Simulation summary

Crystal & Space group & Case & Theory & Remark & High-frequency dielectric constant & experiment \\
\hline
monoclinic Ca$_{3}$ZrSi$_{2}$O$_{9}$ & P2$_{1}$/c & - & DFT-PBEsol & - & 3.36 & - \\
alpha-aluminum(III) oxide & R$\bar{3}$c & - & RPBE & - & 3.28 & electronic permittivity = 3.1 (single crystal, 300 K) \\
BaY2ZnO5 & Pnma & - & r²SCANh & - & 4.01 & - \\
orthorhombic gadolinium ferrite & - & structure relaxed with r2SCAN+D3 & DFT-HSE06 & on the structure from r²SCAN+D3 & 5.11 & - \\